Simulation summary

formula & space group & case & functional & remark & site spin magnetisation (Voronoi-cell integration) [electrons] & site-projected net spin of s character (PAW sphere) [electrons] & site-projected net spin of p character (PAW sphere) [electrons] & d-orbital spin population in the atom's PAW sphere [electrons] & f-projected spin magnetization within the atom's PAW sphere [electrons] \\
\hline
HfZrO4 & Pc & Sc(Hf)–H(i) complex, polar orthorhombic phase, Hf and Zr in alternate (001) planes, charge -1, spin 1/2, about C1 symmetry, nucleus: Zr with 7 O at 2.06 to 2.30 Å, with the most spin & HSE06 & this charge is never the stable one & 0.355 & 0.033 & 0.003 & 0.273 & 0.001 \\